transition-state theory on HSE06-D3(BJ)//r2SCAN+rVV10 gives the reaction aniline → NHPh* + H* (by N-H scission, opening one of the surface's Si-Si bonds) on Si(100)-2×1 fully covered by H–Si–Si–OH dimers with the same orientation along the row (1.18 nm² cell, gas at 10 Pa) (remark: r2SCAN+rVV10 missed its lab check on sticking probabilities; the saddle covers only part of the step) an Arrhenius activation energy Ea with the adsorbed state as initial state, T = 250 °C of 1.22 eV, a log10 of the forward rate constant from the adsorbed state (s⁻¹) at 250 °C of 1.1, a log10(k_−1/s⁻¹) for the reverse step at 250 °C of 0.5 and a log10 of the one-way (forward) rate per site in s⁻¹ at 250 °C, with no reverse reaction of -5.3. LAK + Landauer transport predicts that S substituting for Ru at the Σ5 (210)[001] symmetric tilt grain boundary in CsCl-type RuAl (2.51 solute atoms per nm²) (remark: the same calculation in r2SCAN missed its lab check on pure metals' clean boundaries; may not be converged) has a solute contribution to the specific grain boundary resistance of 0.15 fΩ m², a resistance-area product of 2.10 fΩ m², a mean electron reflection probability of 73.6 % and a Landauer conductance per unit area of 0.3513 ×10¹⁵ S/m². rev-vdW-DF2 predicts that the Langmuir-Hinshelwood step O* + C5H5* → OH* + cyclo[CCHCHCHCH]* on the (321) facet of Mo (remark: not checked against measurements) has a ΔE of reaction with adsorbates at infinite separation of 0.50 eV. LAK on r2SCAN geometries gives a Zn atom (bonded to 4 O at 1.91 to 2.07 Å) in low-density a-InGaZnO4 model with ρ = 5.24 g·cm⁻³ (defect-free, quenched sample 6) (remark: such values missed their lab check; a learned potential made the glass) an electric quadrupole interaction constant C_Q(⁶⁷Zn) of 35.5 MHz. transition-state theory on rev-vdW-DF2//r2SCAN+rVV10 gives diethyl disulfide adsorbed on a-Al2O3 (7.2 OH/nm²) (1.11 nm² cell, gas at 10 Pa) (remark: not checked against measurements; one patch of a glass that a learned potential made; the slab has a lower form) a log10(θ) at adsorption-desorption equilibrium for the intact molecule, 250 °C, reactions ignored of -4.3. r2SCAN+rVV10//rev-vdW-DF2 predicts that the overall reaction Co(CO)4 (g) + SiH2Cl2 (g) → CoSi (s) + 4CO (g) + 2HCl (g) (remark: this method missed its lab check, putting depositions too far uphill) has a reaction energy (electronic) of 2.92 eV, a thermodynamic driving force as ΔG of reaction at 200 °C, each gas at 1 bar of 0.28 eV, a thermodynamic driving force as ΔG of reaction at 300 °C, each gas at 1 bar of -0.22 eV and a thermodynamic driving force as ΔG of reaction at 400 °C, each gas at 1 bar of -0.72 eV. rev-vdW-DF2//r2SCAN+rVV10 gives AlCl3 adsorbed on bare bixbyite Y2O3(111) (coverage 0.52 per nm², intact) (remark: not checked against measurements; at best metastable, as a reacted form is lower in r2SCAN+rVV10) an energy of adsorption from half an isolated Al2Cl6 molecule of -3.07 eV. one-shot HSE06 on r2SCAN+rVV10 orbitals and geometries predicts that a free-standing (100) film of 6 cation layers cut from antipolar orthorhombic (Pbca) HfO2 (indexed on a 10.0 × 5.2 × 5.0 Å cell, with 2 × (O added as a peroxide) on each face per 26 Å² cell) (remark: not checked against measurements; the k-mesh can miss a band edge) has an electron affinity Eea of the termination with the higher vacuum energy, using the bulk conduction band edge of 4.29 eV and a depth of the bulk conduction band minimum below vacuum on the lower-vacuum-level side of 2.97 eV. transition-state theory on r2SCAN+rVV10 predicts that the reaction [C4H9S]* + HfCl4 → Cl* + [C4H9S]HfCl3 at a full inhibitor layer of butanethiol (bound by BuSH + OH* → C4H9S* + H2O; 5.7 per nm²) on OH-terminated wz-CoO(0001), 5.7 bridge-bonded OH per nm², a model for cobalt's native oxide (1.40 nm² cell, gas at 10 Pa) (remark: not checked against measurements; from a constrained structure, not a true saddle; the final products' energy is unknown; with estimated vibrations) has a common logarithm of the net per-site reaction rate in s⁻¹ at 150 °C, competition from other reactions ignored of -31.9, a common logarithm of the net per-site reaction rate in s⁻¹ at 250 °C, competition from other reactions ignored of -26.0 and a common logarithm of the net per-site reaction rate in s⁻¹ at 350 °C, competition from other reactions ignored of -22.0. rev-vdW-DF2 predicts that Zn(C2H5)(acac) adsorbed on Ir(111) (acac: acetylacetonate) (remark: this method missed its lab check) has an energy of adsorption (negative = exothermic) of -2.56 eV and a formation energy referenced to solid Zn and gas-phase CH4, H2O and H2 of 4.40 eV. LAK on r2SCAN geometries gives an O atom (bonded to 1 In, 1 Ga and 2 Zn; 3.37 Å from the defect) at an O vacancy holding one H (charge +1; as H on metal; the missing O was bonded to 1 In and 2 Ga; nearest metals Ga at 1.8 Å, In at 2.1 Å, Ga at 2.8 Å, Ga at 3.2 Å and Ga at 3.2 Å) in amorphous multicomponent oxide with In, Ga and Zn cations in a mole ratio of 1:3:2 (remark: such values missed their lab check; a learned potential made the glass) a nuclear quadrupole coupling constant C_Q of ¹⁷O of -2.78 MHz. RPBE//r2SCAN+rVV10 gives the removal of one surface atom as RuBr4(g) on Br-adsorbed Ru(0001) (θ = 15.9 Br/nm², initially adsorbate-free surface) (0.76 nm² cell) (remark: not checked against measurements; a rebuilt layer, which a real surface needn't reach; an upper bound; r2SCAN+rVV10's magnetism here may be an artefact) a removal energy of the most easily removed site found, with surface species providing any ligands of 0.31 eV. r2SCAN+SOC predicts that hexagonal MgTlY in P-62m (r2SCAN structure) has a Sharvin conductance per unit area through the (0001) plane of 0.0695 ×10¹⁵ S/m², a Sharvin conductance per unit area through the (10-10) plane of 0.0409 ×10¹⁵ S/m², a Sharvin conductance per unit area through the (11-20) plane of 0.0404 ×10¹⁵ S/m² and a Sharvin conductance per unit area through the (10-11) plane of 0.0648 ×10¹⁵ S/m². LAK gives tetragonal ZnZr2 in I4/mmm (r2SCAN structure) (remark: the lattice has imaginary phonons at 295 K in one or more functionals) a resistivity–mean free path product for transport along a, constant-λ approximation of 11.4 ×10⁻¹⁶ Ω m², a resistivity–mean free path product for transport along c, constant-λ approximation of 19.3 ×10⁻¹⁶ Ω m² and a ρ×λ figure of merit (constant mean free path, from the isotropic average of the conductivity tensor) of 13.2 ×10⁻¹⁶ Ω m². CCSD(T)//ωB97X-D3(BJ) gives F atom elimination from MoF5Cl upon gas-phase electron capture to leave the MoF4Cl⁻ anion (remark: not checked against measurements; some of this molecule's thresholds have a large triples correction) a thermodynamic energy threshold E_thr at 0 K of -0.26 eV. r2SCAN on r2SCAN+rVV10 geometries gives Nd_Hf at the 180° domain wall on (010) in polar orthorhombic Hf0.5Zr0.5O2 (space group Pca2_1) (with the tetragonal pattern reversed and the polar layers in register, which is locally Pbca, cations ordered in planes that alternate along c, charge -1, defect at (0, 0, 0) of the non-polar parent's cell, one defect per 53 Å² of wall, wall moving with oxygen crossing the cation plane) (remark: not checked against measurements) a domain-wall motion barrier without the defect, for the same wall area of 0.774 eV. binary-encounter-Bethe (BEB) theory on Hartree-Fock orbitals with an ωB97M-V threshold gives gaseous SO(OH) (name: hydroxooxosulfur) (remark: not checked against measurements) a total electron-impact ionization cross section at the peak of 5.79 Å² and an E(σ_max) for electron-impact ionization of 90 eV. DD-PBE0 on HSE06 geometries predicts that Mg on In's site in bixbyite In2O3 in Ia-3 (charge 0, spin 1/2, on the In site with 6 O at a mean 2.19 Å, about C2 symmetry, nucleus: Mg with 6 O at 2.09 to 2.17 Å, part of the defect, 2.09 Å from the atom with the most spin) (remark: a lower, rearranged state exists; the isotropic part lacks core polarization) has an isotropic part of the ²⁵Mg hyperfine tensor of 4.63 MHz and a b(²⁵Mg) = (A∥ − a)/2 of 0.15 MHz. rev-vdW-DF2 predicts that the band of the O-C stretch of CH3 bonded to O (mixed with the Hf-O stretch of O bonded to C and Hf; the highest in wavenumber of 3 such; one mode per cell) at the reacting site after the step O-H* + Hf(OMe)4 → O-Hf(OMe)3* + MeOH on α-cristobalite SiO2(101) with a single-silanol density of 4.9 nm⁻² (1.6 nm² cell) (remark: the product may have lower forms) has a d_avg of the bonds involved in the stretching mode of 1.403 Å. r2SCAN on r2SCAN+rVV10 geometries gives intact adsorbed N2 on clean C54-TiSi2(001) (coverage 0.64 per nm²) (remark: the thin slab distorts; the surface is metastable, as it has a lower form; a bond of the surface opens) an adsorbate-modified work function of 3.89 eV. DFT (r2SCAN) gives a Ga atom (neighbours O at 1.84, 1.90 and 1.94 Å; H at 1.69 Å; nearest metal Ga at 2.82 Å; 1.66 Å from the defect) at an O vacancy holding one H (charge 0; as H on metal; the missing O was bonded to 3 Ga; nearest metals Ga at 1.7 Å, Ga at 2.0 Å, Ga at 2.2 Å, Ga at 3.0 Å and Ga at 3.4 Å) in am-Ga2O3 (remark: not checked against measurements; a learned potential made the glass; this method's Ga and In couplings were 30 to 70% too small in two measured radicals; the isotropic part lacks core polarization; this form is never the stable one in HSE06) a ⁶⁹Ga isotropic HFC constant of 840 MHz, a smallest-magnitude principal value of the ⁶⁹Ga hyperfine tensor of 797 MHz, a ⁶⁹Ga hyperfine tensor eigenvalue of second-largest magnitude of 809 MHz and a gallium-69 principal hyperfine parameter A of largest magnitude of 913 MHz. PBE0-D3(BJ)/SMD//B3LYP-D4 gives the aqueous cleavage of the Si-N bond of Si(OH)3-NH2 (a cluster model of silicon nitride) by OH⁻ (1 further explicit water, etchant at 1 mol/L, associative path) (remark: this method missed its lab check; in ωB97M-V/SMD it lies below a neighboring minimum, so is no barrier from that side; with so few waters the separated reactants lie too high, so the etchant seems too reactive) a G_rel of the 3rd TS (H transfer, T = 25 °C, zero at separated reactants) of -9.8 kJ mol⁻¹ and a fourth transition-state free energy with respect to infinitely separated reactants (silicon–nitrogen bond cleavage, 25 °C) of -4.9 kJ mol⁻¹. ωB97M(2)//PBE0-D3(BJ) gives the gas-phase reaction Ta(iBu)F4 → TaHF4 + Me2C=CH2 (remark: not checked against measurements) a molar enthalpy of reaction, Δ_rH_m, at 298 K of 127.0 kJ mol⁻¹. LAK on r2SCAN geometries gives an O atom (bonded to 2 In and 1 Ga; 2.09 Å from the defect) at an O vacancy holding one H (charge -1; as H on metal; the missing O was bonded to 3 In and 1 Ga; nearest metals Ga at 1.6 Å, In at 1.7 Å, In at 2.3 Å, In at 2.5 Å and Ga at 3.7 Å) in amorphous In-Ga-Zn oxide (In:Ga:Zn = 3:2:1) (remark: such values missed their lab check; a learned potential made the glass; it may ionize in a larger cell; metals trap two of the electrons, and in HSE06 such forms are almost never as stable as charge +1) a nuclear quadrupole coupling constant C_Q of ¹⁷O of 4.95 MHz.